Computed values

Formula & System & Method & Remark & Result \\
\hline
a-SiO$_{2}$ with 4.1 surface OH sites per nm² & band of the wag of CH2 bonded to two C (one mode per cell) at the reacting site after the step O-H* + Si(nPr)(OMe)3 → O-Si(nPr)(OMe)2* + MeOH, cell area 1.5 nm² & r2SCAN+rVV10 & such values missed their lab check in r2SCAN+rVV10; one small patch, and a learned potential made the glass; the product may have lower forms & harmonic wavenumber 1364 cm-1 \\
Si & Pt$_{\mathrm{Si}}$–H$_{\mathrm{i}}$, charge 0, Cs symmetry, local vibrational mode: the 3rd highest of 3, a bend or wag of H across its bond to Pt & HSE06 at r2SCAN's lattice & - & harmonic wavenumber (64-site cell, one k-point) 528 cm-1 \\
β-Si$_{3}$N$_{4}$(0001) with surface densities of 6.0 nm⁻² for NH$_{2}$ and 6.0 nm⁻² for NH & band of the antisymmetric Si-N stretch of NH bonded to two Si (mixed with the bend of NH bonded to two Si; one mode per cell) at the reacting site after the step N-H* + MoF6 → N-MoF5* + HF, cell area 1.5 nm² & DFT (PBEsol) & such values missed their lab check in r2SCAN+rVV10; the product may have lower forms; less sure, as it couples to atoms that were held & harmonic wavenumber 918 cm-1 \\